a mean-field microkinetic model on r2SCAN+rVV10//rev-vdW-DF2 (worse than guessing on published processes) predicts that thermally driven ALD of rhodium on Rh(211) with [Rh(η5-C5H5)(η2-C2H4)2] in the first half-cycle and HCOOH in the second (doses: 10 Pa for 2 s then 100 Pa for 10 s, with 5 s purges) (remark: this model missed its lab check; every site acts as a step edge in the model; the precursor already loosens a ligand as it lands; the model has no sink for the precursor's carbon, so any that stays limits growth; the slab's lower magnetic state isn't used; no growth of Rh, with solid C favoured; that may be false, as this functional puts deposition too far uphill; not yet steady) has a net Rh GPC at 200 °C of 0.0053 atoms/nm².